* Ti₅Co₂ (C2/c, monoclinic), -2% uniaxial strain parallel to [010]: DFT (PBEsol) E(ε) − E(0) 0.680 meV atom⁻¹, uniaxial stress (+ tensile, − compressive) -1.413 GPa